Calculated properties

Task: estimate the r2SCAN+rVV10 result for a C atom (bonded to 3 C, and to Mo of the surface) of intact adsorbed (2,4-dimethylpentadienyl)(ethylcyclopentadienyl)ruthenium on pristine molybdenum (110) substrate (coverage = 0.89/nm2) (remark: partly dissociated, with a bond stretched by over 18%).
Answer: shortest C-C bond distance 1.50 Å, maximum bond distance r_max(C–C) 1.52 Å, d(C–Mo_surf) 2.23 Å and Δz above the uppermost heavy atom of the adsorbate-free surface 2.2 Å